Calculated properties

BiNi2BP2O10 (space group P21/m), neutral Bi vacancy, Bi-rich | r2SCAN+U | ΔM_net: 0.8 Bohr magnetons
FeNbO4 (space group C2/m, #12), V_Nb^×, at the Nb-rich extreme | r2SCAN+U | ΔM_net: 3 Bohr magnetons